Calculated properties

transition-state theory on optB88-vdW//r²SCAN+rVV10 (no better than guessing on published processes) predicts that the initial uptake of HfCl4 with no inhibitor on bare cobalt(0001) versus amorphous SiO2, OH coverage 4.1 nm⁻² (precursor partial pressure 10 Pa) (remark: r2SCAN+rVV10 missed its lab check on sticking probabilities; first steps on ideal surfaces, not a film's selectivity; one patch of a glass that a learned potential made; the limits are for a further step that takes 1 s or no time; the slab has a lower form; this approach missed its lab check on selectivity; uptake on Co(0001) may be too high) has a lower limit of the common logarithm of the Co(0001)-to-SiO2 uptake-rate ratio at 350 °C of -2.0 and a maximum log10 ratio of uptake rates, Co(0001) over SiO2, at 350 °C (upper bound) of 0.1.